Crystal	Space group	Case	Method	Remark	Result
2H-MoTe2	P63/mmc	Cu on Mo's site	r2SCAN+rVV10	this charge state isn't settled	Bader charge of the Cu atom (defect charge +2) 0.15 e; Bader charge of the Cu atom (defect charge +1) 0.15 e; Bader charge of the Cu atom (defect charge 0) 0.20 e; Bader charge of the Cu atom (defect charge -1) 0.20 e
zinc-blende indium phosphide	-	Cu(In)	r2SCAN+rVV10	this charge state isn't settled	Bader charge of the Cu atom (defect charge 0) 0.39 e